First-principles data

Q: What does r2SCAN give for the complex formed by a nitrogen vacancy defect and a carbon-on-silicon substitution in beta-silicon nitride (charge q = +1, host site N (CN 3, d(N–Si) = 1.73 Å)) (remark: the vacancy's electrons may be shared out unevenly)?
A: The Bader charge on a single N atom at 1.8 Å from the defect centre is -1.85 e, the mean Bader charge per atom for 2 N atoms lying 1.9 Å from the defect center is -1.81 e, the Bader charge on a single Si atom at 2.4 Å from the defect centre is 2.29 e, the Bader charge on a single Si atom at 2.5 Å from the defect centre is 2.29 e, the Bader charge on a single N atom at 2.8 Å from the defect centre is -2.28 e and the mean Bader charge per atom for 2 Si atoms lying 2.9 Å from the defect center is 3.07 e.